DFT results

Crystal  Space group  Method  Average QTAIM atomic volume of V [Å³]  Average QTAIM atomic volume of Pd [Å³]  Average QTAIM atomic volume of N [Å³]
PdV2N  Pmmn, #59  r2SCAN meta-GGA  9.5  17.7  9.4